First-principles data

Task: estimate the r²SCAN+rVV10 result for one H2 molecule in amorphous SiOCN with 11% H (modelled as Si40O40N18C10H14) (at one cell's lowest site, centred 2.95 Å from the nearest atom of the undisturbed glass, closest contact H to H 2.84 Å, at rest) (remark: the glass is a bond-switching model).
Answer: atoms-in-molecules (AIM) net molecular charge 0.00 e, intramolecular bond length 0.747 Å, largest single-atom displacement of the glass network 0.12 Å and ΔE_strain of the amorphous host 0.00 eV

Task: estimate the r²SCAN+rVV10 result for one CO molecule in borophosphosilicate glass (Si28B6P4O75, B:P:Si = 3:2:14) (at one cell's bottleneck, in a ring of 5 Si, 1 B, 1 P and 7 O atoms, centred 2.26 Å from the nearest atom of the undisturbed glass, closest contact C to B 2.58 Å, at the transition state) (remark: the glass is a bond-switching model).
Answer: atoms-in-molecules (AIM) net molecular charge -0.01 e, intramolecular bond length 1.139 Å, largest single-atom displacement of the glass network 0.46 Å and ΔE_strain of the amorphous host 0.31 eV

Task: estimate the r²SCAN+rVV10 result for one CH4 molecule in hydrogenated amorphous silicon carbonitride (SiCN:H) with 21% H (modelled as Si46N32C26H28) (at one cell's lowest site, centred 2.46 Å from the nearest atom of the undisturbed glass, closest contact H to H 2.21 Å, at rest) (remark: the glass is a bond-switching model; for the intact gas, which may also react with the glass).
Answer: atoms-in-molecules (AIM) net molecular charge -0.01 e, r_max (longest bond in the molecule) 1.095 Å, largest single-atom displacement of the glass network 0.05 Å and ΔE_strain of the amorphous host 0.01 eV

Q: What does r²SCAN+rVV10 give for one HF molecule in hydrogenated amorphous carbon with 36 atomic percent hydrogen (simulated as C96H54) (at one cell's bottleneck, in a ring of 26 C atoms, centred 1.44 Å from the nearest atom of the undisturbed glass, closest contact H to C 1.64 Å, at the transition state) (remark: the glass is a bond-switching model)?
A: The atoms-in-molecules (AIM) net molecular charge is -0.11 e, the intramolecular bond length is 0.969 Å, the largest single-atom displacement of the glass network is 0.65 Å and the ΔE_strain of the amorphous host is 0.33 eV.

Q: What does r²SCAN+rVV10 give for one triplet O2 molecule in amorphous-phase HfSiO4 (at rest in the lowest-energy site of one cell, centered 3.1 Å from the nearest atom of the pristine glass, shortest contact O–Hf 2.78 Å) (remark: a learned potential made the glass; bonds of the glass change; the search can miss sites where the gas takes an electron or reacts)?
A: The atoms-in-molecules (AIM) net molecular charge is -0.02 e, the ratio of the molecule's spin magnetic moment to its gas-phase value is 0.99, the intramolecular bond length is 1.224 Å, the largest single-atom displacement of the glass network is 0.77 Å and the ΔE_strain of the amorphous host is 0.05 eV.

Task: estimate the r²SCAN+rVV10 result for one HF molecule in amorphous Si4O5N2 (at one cell's bottleneck, centred 1.86 Å from the nearest atom of the undisturbed glass, closest contact H to O 1.43 Å, at the transition state) (remark: a learned potential made the glass; for the intact gas, which may also react with the glass; the gas reacts beyond the saddle).
Answer: atoms-in-molecules (AIM) net molecular charge -0.07 e, intramolecular bond length 0.973 Å, largest single-atom displacement of the glass network 0.60 Å and ΔE_strain of the amorphous host 0.47 eV

Task: estimate the r²SCAN+rVV10 result for one triplet O2 molecule in Si44N62H26 model of a-SiN:H with 20% hydrogen content (TS structure at one cell's bottleneck, ring: 8 Si and 8 N, center to nearest atom of undisturbed glass: 1.37 Å, shortest contact: O–H 1.90 Å) (remark: the glass is a bond-switching model; the search can miss sites where the gas takes an electron or reacts; for the intact gas, which may also react with the glass).
Answer: atoms-in-molecules (AIM) net molecular charge -0.21 e, ratio of the molecule's spin magnetic moment to its gas-phase value 0.90, intramolecular bond length 1.243 Å, largest single-atom displacement of the glass network 0.71 Å and ΔE_strain of the amorphous host 0.47 eV

Task: estimate the r²SCAN+rVV10 result for one H2 molecule in amorphous-phase Al2SiO5 (diffusion-path bottleneck for a single cell, surrounding ring of 5 Al, 1 Si and 6 O, nearest atom of the undisturbed glass 1.75 Å from the centre, closest gas–glass pair H–O at 1.90 Å, evaluated at the transition state) (remark: a learned potential made the glass).
Answer: atoms-in-molecules (AIM) net molecular charge -0.03 e, intramolecular bond length 0.741 Å, largest single-atom displacement of the glass network 0.39 Å and ΔE_strain of the amorphous host 0.55 eV

Task: estimate the r²SCAN+rVV10 result for one N2 molecule in amorphous ZrO2 (at one cell's lowest site, centred 2.01 Å from the nearest atom of the undisturbed glass, closest contact N to Zr 2.41 Å, at rest) (remark: a learned potential made the glass; for the intact gas, which may also react with the glass).
Answer: atoms-in-molecules (AIM) net molecular charge -0.13 e, intramolecular bond length 1.115 Å, largest single-atom displacement of the glass network 0.52 Å and ΔE_strain of the amorphous host 0.47 eV

Task: estimate the r²SCAN+rVV10 result for one NO molecule in amorphous-phase SiO2 (saddle point at a single cell's diffusion bottleneck, in an Si7O7 ring, centered 2.07 Å from the closest atom of the guest-free glass, closest contact d(N–O) = 2.58 Å) (remark: a learned potential made the glass; the search can miss sites where the gas takes an electron or reacts).
Answer: atoms-in-molecules (AIM) net molecular charge -0.02 e, ratio of the molecule's spin magnetic moment to its gas-phase value 0.97, intramolecular bond length 1.167 Å, largest single-atom displacement of the glass network 0.56 Å and ΔE_strain of the amorphous host 0.32 eV

Task: estimate the r²SCAN+rVV10 result for one triplet O2 molecule in H-free amorphous silicon oxycarbide with 9 at.% C (Si42C10O64 model) (lowest-energy interstitial site of one cell, centre 3.1 Å from the nearest pristine host atom, shortest nonbonded contact O···O 3.02 Å, static configuration) (remark: the glass is a bond-switching model; the search can miss sites where the gas takes an electron or reacts).
Answer: atoms-in-molecules (AIM) net molecular charge -0.01 e, ratio of the molecule's spin magnetic moment to its gas-phase value 0.99, intramolecular bond length 1.223 Å, largest single-atom displacement of the glass network 0.02 Å and ΔE_strain of the amorphous host 0.00 eV

Task: estimate the r²SCAN+rVV10 result for one H2O molecule in amorphous SiO2 (OH/Si = 1/6, modeled as Si36O75H6) (saddle point at a single cell's diffusion bottleneck, in an Si7O7 ring, centered 1.8 Å from the closest atom of the guest-free glass, closest contact d(H–O) = 1.76 Å) (remark: the glass is a bond-switching model; a lower path may be missing).
Answer: atoms-in-molecules (AIM) net molecular charge -0.03 e, r_max (longest bond in the molecule) 0.982 Å, largest single-atom displacement of the glass network 0.54 Å and ΔE_strain of the amorphous host 1.81 eV